Calculated properties

According to r2SCAN meta-GGA, RbTl2Zn2F7 (space group I4/mmm) has an avg. Bader charge (Rb) of 0.90 e, an avg. Bader charge (Tl) of 0.87 e, an avg. Bader charge (Zn) of 1.51 e and an avg. Bader charge (F) of -0.81 e. According to r2SCAN meta-GGA, hexagonal Al6Ca2La (space group P6/mmm) has an avg. Bader charge (Ca) of 1.32 e, an avg. Bader charge (La) of 1.17 e and an avg. Bader charge (Al) of -0.64 e.